Calculated properties

Q: What does r²SCAN give for substitutional Mo on the Al sublattice at the (211) twin boundary of θ-CuAl$_2$ (solute coverage 2.71 atoms/nm²) (remark: may include another fault beside the boundary)?
A: The minimum Mo-Al distance is 2.60 Å, the minimum Mo-Cu distance is 2.75 Å and the Δδ$_n$ (normal expansion, relative to clean GB) is 0.00 Å.

Task: estimate the r²SCAN result for molybdenum on the Ni sublattice at the Σ3 (111)[1$\bar{1}$0] symmetric tilt grain boundary in NiAl with the CsCl structure (solute coverage 3.52 atoms/nm²).
Answer: minimum Mo-Al distance 2.52 Å, minimum Mo-Ni distance 2.70 Å, net atomic charge of the Mo solute from Bader analysis -1.93 e and Δδ$_n$ (normal expansion, relative to clean GB) 0.13 Å